DFT results

Formula	Symmetry	Case	Functional	Result
CaIrSi3	I4mm, no. 107	-	PBEsol	resistivity times mean free path, ρλ (along c) 12.95 10⁻¹⁶ Ω m²
AlB2-type TiB2	P6/mmm, no. 191	-	PBEsol	resistivity times mean free path, ρλ (along c) 26.79 10⁻¹⁶ Ω m²
B1 HfC	-	-3% uniaxial strain parallel to [001]	PBE	resistivity times mean free path, ρλ (along c) 28.03 10⁻¹⁶ Ω m²; energy relative to the unstrained cell 18.48 meV/atom; uniaxial stress, positive in tension -16.61 GPa
rock-salt ScAs	Fm-3m	+2.4% biaxial strain in the (001) plane, other dimensions held	PBEsol	resistivity times mean free path, ρλ (along c) 39.26 10⁻¹⁶ Ω m²; energy relative to the unstrained cell 16.08 meV/atom; mean in-plane stress, positive in tension 5.091 GPa
TiTaSi2	P4/mmm, no. 123	-	PBEsol	resistivity times mean free path, ρλ (along c) 8.419 10⁻¹⁶ Ω m²
IrAgCu2	I-4m2, no. 119	-	r2SCAN	resistivity times mean free path, ρλ (along c) 27.46 10⁻¹⁶ Ω m²
Ti2PtAl	P3m1, no. 156	at the lattice parameters of Ti2CuAl	PBEsol	resistivity times mean free path, ρλ (along c) 48.37 10⁻¹⁶ Ω m²
alpha-Ta2C	P-3m1	-3.6% biaxial strain in the (0001) plane, other dimensions held	PBEsol	resistivity times mean free path, ρλ (along c) 21.79 10⁻¹⁶ Ω m²; energy relative to the unstrained cell 80.30 meV/atom; mean in-plane stress, positive in tension -28.37 GPa